First-principles data

Within SevenNet-0 (machine-learned potential), tetragonal Ag2GaVTe4 (space group I-4, no. 82) (+3% uniaxial strain along [001]) is found to have a volume per atom of 31.5 Å³ per atom.
rhombohedral ordered In1.5Ga0.5S3 (space group R3, no. 146) (-3% biaxial strain in the (0001) plane) was studied in MACE-MPA-0 (machine-learned potential), where its volume per atom equals 20.9 Å³ per atom.